First-principles data

BaPd (Pm-3m), (221) surface
functional: DFT-PBE
remark: perhaps lowered by a distortion
surface energy γ: 0.45 J/m^2

LuRu2Si2 (I4/mmm), (001) surface
functional: r2SCAN+rVV10
surface energy γ: 1.91 J/m^2

KFe(CN)3 (Fm-3m), (100) surface, no spin
functional: r2SCAN+rVV10
remark: may be polar
surface energy γ: 0.65 J/m^2

Ba2Pb2Ti3O10 (Fmm2), (100) surface
functional: r2SCAN+rVV10
surface energy γ: 0.38 J/m^2